- Fe-Zn compound FeZn7 (Fm-3m): r2SCAN with spin–orbit coupling Fe orbital magnetic moment (spin quantization axis along a) 0.057 μB
- ZnTiSiO5 (Cc): r2SCAN shifted to the HSE06 gap refractive index at 589 nm in a direction 43° from the a axis 1.92, n_b(589 nm) 1.93, 589 nm refractive index for polarization 17° off the c-axis 1.99
- Eu(BH4)2 (Fdd2): r2SCAN μ_0M_s 0.71 T
- (H3O)SO3F (Pnma): r2SCAN+rVV10 shifted to the HSE06 gap zero-frequency electronic refractive index 1.51, high-frequency dielectric constant 2.28, refractive index n (λ = 589 nm) 1.52, birefringence Δn at long wavelengths 0.040, birefringence value (Δn) at λ = 589 nm 0.041, Abbe number V_d 92
- BaRh2Zn2 (I4/mmm): r2SCAN plasma energy 3.54 eV, Fermi-surface rms average of v_F 5.34 ×10⁵ m/s, ρ_0λ product 22.0 ×10⁻¹⁶ Ω m², minimum unscreened plasma frequency 2.96 eV, highest plasma frequency ω_p in any direction 3.80 eV, resistivity–mean free path product along the best axis 19.8 ×10⁻¹⁶ Ω m²
- ordered ScPtGa1.5Al0.5 (Cm): r2SCAN shortest Pt–Al bond length 2.51 Å, shortest Pt–Ga bond length 2.54 Å, shortest Sc–Pt bond length 2.76 Å
- Ca-Au-Zn compound CaAu6Zn3 (P1): r2SCAN Au 5d electron count per atom (filled states) 9.8, mean energy of the filled gold 5d states measured from the Fermi level -4.83 eV, Zn 3d electron count per atom (filled states) 10, mean energy of the filled zinc 3d states measured from the Fermi level -7.73 eV
- Gd3(BO3)2F3 (C2/c): r2SCAN calculated minimum direct band gap 4.66 eV
- sodium terbium scandium sulfide Na4Tb3ScS8 (R-3m): r2SCAN shortest Sc–S bond length 2.65 Å, shortest Tb–S bond length 2.74 Å, shortest Na–S bond length 2.88 Å
- BaRu(AsO4)2 (P-3): r2SCAN electron effective mass 6.60 m_e
- copper platinum telluride CuPtTe4 (P2/m): r2SCAN+rVV10 bare Drude plasma energy 3.88 eV, smallest principal Drude plasma energy ħω_p 2.68 eV, energy of the lowest plasmon mode 17.75 eV, localized surface plasmon resonance quality factor −ε_1/ε_2 at 633 nm 0.09, α_s (opaque sample) 43 %, VLT (10 nm film) 27 %
- La5CuPb3 (P63/mcm): r2SCAN Cu-site V_zz -1.96 ×10²¹ V/m², quadrupole asymmetry parameter for copper 0.00, size of the Cu NMR quadrupolar coupling C_Q 10.4 MHz, highest Cu NQR frequency 5.20 MHz, Pb-site V_zz 19.9 ×10²¹ V/m², quadrupole asymmetry parameter for lead 0.54